Calculated properties

1. clean (111) surface of rhodium, etch step CF4(g) → CF3 (on 1 Rh) + F (on 3 Rh) (CF4 breaking its C-F bond), in-plane supercell area: 0.99 nm2: transition-state theory on RPBE//r2SCAN+rVV10 (remark: not checked against measurements; its electronic state is in doubt; r2SCAN+rVV10's magnetism here may be an artefact) log10 of the rate of crossing the barrier in s⁻¹ (from the gas at 1 Torr, per free site, 25 °C) -34.5, log10 of the rate of crossing the barrier in s⁻¹ (from the gas at 1 Torr, per free site, 250 °C) -17.7, log10 of the rate of crossing the barrier in s⁻¹ (from the gas at 1 Torr, per free site, 600 °C) -8.5
2. the aqueous cleavage of the Ge-Ge bond of Ge(OGeH3)2(GeH3)-GeH3 (a cluster model of germanium under its native oxide) by water, 3 further explicit waters, in pure water, associative path: r2SCAN-D4/SMD//B3LYP-D4 (remark: this method missed its lab check; ωB97M-V's barriers for Ge and SiGe are far above those from measured etch rates) Gibbs energy barrier at 25 °C (largest rise from the reactants or any minimum reached first) 126.0 kJ/mol, log10 of the Eyring rate per bond in s⁻¹ (25 °C, in pure water) -9.3
3. polar orthorhombic hafnium oxide [Pca2_1], C at the O position (C_O), O site type: 4 × Hf at mean 2.18 Å, spin polarization 0 μB at q = +4 and 1 μB at q = +3, metastable minimum used for q = +4: r2SCAN (remark: it has rearranged away from the named sites; from an extrapolated curve; such barriers missed their lab check, and real ones can be far lower) classical capture barrier from the configuration-coordinate curves (electron capture at charge +4) 1.00 eV
4. hydroxyl-bearing (111) face of Y2O3 (bixbyite structure) with 3.1 OH per nm² in bridging sites, band of the antisymmetric Si-C stretch of CH3 bonded to Si (mixed with the rock of CH3 bonded to Si; 2 modes per cell) at the reacting site after the step O-H* + SiMe3(NMe2) → O-SiMe3* + HNMe2, slab model with a cell area of 1.9 nm²: rev-vdW-DF2 (remark: not checked against measurements; the product may have lower forms) infrared intensity (per cell, field normal to the surface) 0.4 km/mol